First-principles data

Formula, Case, Functional, Remark, Result
"free-standing HfO₂(111) (rhombohedral R3 parent phase, thickness of 5 cation layers)", "indexed on a 5.1 × 5.1 × 5.1 Å cell, with 4 H2O taken up on each face per 44 Å² cell, faces named by its polarization as cut", r2SCAN+rVV10, "not checked against measurements; the film left that phase as it relaxed, and what it became depends on the search", average net Bader charge of 1-fold cation-coordinated H₂O at the negative polar surface 0.01 e
isolated Zn⁰–Nb⁰ atom pair, most stable electronic state found, scalar-relativistic r2SCAN, -, HOMO energy at 0.3 Å -4.19 eV; HOMO energy at 0.35 Å -3.66 eV; HOMO energy at 0.4 Å -3.59 eV; HOMO energy at 0.45 Å -3.28 eV; HOMO energy at 0.5 Å -3.61 eV; HOMO energy at 0.6 Å -3.96 eV